Simulation summary

Heusler Co2ZnGe by r2SCAN → permittivity at 633 nm (ε1) 2.6, permittivity at 633 nm (ε2) 18
TaNbSn (I4mm) by r2SCAN → permittivity at 633 nm (ε1) 7.3, permittivity at 633 nm (ε2) 25
Sc3NiZn8 (R3m) by r2SCAN → permittivity at 633 nm (ε1) -8.0, permittivity at 633 nm (ε2) 20
HfNiCuIn (F-43m) by r2SCAN → permittivity at 633 nm (ε1) -1.2, permittivity at 633 nm (ε2) 14
Sr3Au9In2 (Immm) by r2SCAN → permittivity at 633 nm (ε1) -13, permittivity at 633 nm (ε2) 15
LaIr2PdAl4 (R-3m) by r2SCAN → permittivity at 633 nm (ε1) -2.8, permittivity at 633 nm (ε2) 16
Mg4Pt2Cu (R-3m) by r2SCAN → permittivity at 633 nm (ε1) -17, permittivity at 633 nm (ε2) 15
Ca3Pd7Ga4 (C2/m) by r2SCAN → permittivity at 633 nm (ε1) -6.2, permittivity at 633 nm (ε2) 16
Mg2AlSn (P2_1/m) by r2SCAN → permittivity at 633 nm (ε1) 18, permittivity at 633 nm (ε2) 44
SrZn11Al (C2/m) by r2SCAN → permittivity at 633 nm (ε1) -23, permittivity at 633 nm (ε2) 37
NbMoAl6 (P4/mmm) by r2SCAN → permittivity at 633 nm (ε1) 21, permittivity at 633 nm (ε2) 26
La4YGa5 (P4/mmm) by r2SCAN → permittivity at 633 nm (ε1) -5.9, permittivity at 633 nm (ε2) 26
Ba2AlBi2 (Ibam) by r2SCAN+rVV10 → permittivity at 633 nm (ε1) 9.9, permittivity at 633 nm (ε2) 10
MoCr2PtN (P4/mmm) by r2SCAN → permittivity at 633 nm (ε1) -1.2, permittivity at 633 nm (ε2) 21
BaNiCuGe2 (I-4m2) by r2SCAN → permittivity at 633 nm (ε1) -3.6, permittivity at 633 nm (ε2) 11
Bi2Rh2O7 (Fd-3m) by r2SCAN → permittivity at 633 nm (ε1) 3.8, permittivity at 633 nm (ε2) 1.8
PtZnBi (F-43m) by r2SCAN → permittivity at 633 nm (ε1) 2.4, permittivity at 633 nm (ε2) 18
Ni2Ga2Si (P-3m1) by r2SCAN → permittivity at 633 nm (ε1) 2.8, permittivity at 633 nm (ε2) 19
Zr2RuAl3 (P6_3/mmc) by r2SCAN → permittivity at 633 nm (ε1) 0.99, permittivity at 633 nm (ε2) 22
La2Ag12Al5 (R-3m) by r2SCAN → permittivity at 633 nm (ε1) -9.4, permittivity at 633 nm (ε2) 15
BaSr2Au4 (I-42d) by r2SCAN → permittivity at 633 nm (ε1) 0.93, permittivity at 633 nm (ε2) 4.0
Mg8PdBi2 (C2/m) by r2SCAN → permittivity at 633 nm (ε1) -0.51, permittivity at 633 nm (ε2) 20
ZrTiAl (P6_3/mmc) by r2SCAN → permittivity at 633 nm (ε1) 3.4, permittivity at 633 nm (ε2) 20
Ba2Au4InSi3 (P-4m2) by r2SCAN → permittivity at 633 nm (ε1) -2.1, permittivity at 633 nm (ε2) 17
La2FeAgN (P4/mmm) by r2SCAN → permittivity at 633 nm (ε1) 1.8, permittivity at 633 nm (ε2) 15
Hf2CrAl3 (P63/mmc) by r2SCAN → permittivity at 633 nm (ε1) 0.81, permittivity at 633 nm (ε2) 25
PdBiSb (P21/m) by r2SCAN+rVV10 → permittivity at 633 nm (ε1) -7.3, permittivity at 633 nm (ε2) 24
Sc4Ni3Ga (R-3m) by r2SCAN → permittivity at 633 nm (ε1) 2.2, permittivity at 633 nm (ε2) 9.4
Mg6GaGe2 (Immm) by r2SCAN → permittivity at 633 nm (ε1) 16, permittivity at 633 nm (ε2) 2.3
Ta2MnCo3 (R-3m) by r2SCAN → permittivity at 633 nm (ε1) -4.7, permittivity at 633 nm (ε2) 31
Mg2Pd4In3 (P-3m1) by r2SCAN → permittivity at 633 nm (ε1) -2.8, permittivity at 633 nm (ε2) 5.2
Ce2TaMoN6 (P2_1/c) by r2SCAN → permittivity at 633 nm (ε1) 8.7, permittivity at 633 nm (ε2) 17